Task: estimate the DFT (r2SCAN) result for a (010) slab of Lu1 O4 Y1 (≈7-Å-thick layer with the outermost Lu substituted by Sc, indices in the ordered crystal's lattice basis).
Answer: electron affinity (EA) 1.3 eV

Q: What does rev-vdW-DF2 give for an atomically thin sheet of As1 P5 (Cm) (2-layer) (remark: doubtful)?
A: The electron affinity (EA) is 4.6 eV.

Q: What does hybrid DFT (HSE06) give for a (100)-oriented Rh2O3(II)-type Fe2O3 surface (d_slab = 10.3 Å) (remark: doubtful)?
A: The electron affinity (EA) is 4.9 eV.
In experiments on Fe2O3 (α, R-3c), the electron affinity is 4.5 eV.

Task: estimate the hybrid DFT (HSE06) result for a (100)-oriented As1 Ca2 N1 Zn1 surface (P2_1/m) (d_slab = 12.7 Å).
Answer: electron affinity (EA) 1.6 eV

Task: estimate the SCAN+rVV10 result for a (010)-oriented Cr1 F4 Na2 surface (P2_1/c) (d_slab = 4.7 Å).
Answer: electron affinity (EA) 1.5 eV

Q: What does DFT-PBEsol give for a (100)-oriented Cd1 Cs2 Ge1 Te4 surface (I-42m) (d_slab = 18.0 Å)?
A: The electron affinity (EA) is 4.2 eV.

Task: estimate the DFT (LDA) result for a (11-20)-oriented Cd3 Mg2 S1 Se4 surface (R3m) (d_slab = 8.4 Å).
Answer: electron affinity (EA) 4.4 eV

Task: estimate the r2SCAN+D3(BJ) result for a (100)-oriented Cd1 K2 S4 Sn1 surface (C2) (d_slab = 17.7 Å).
Answer: electron affinity (EA) 3.8 eV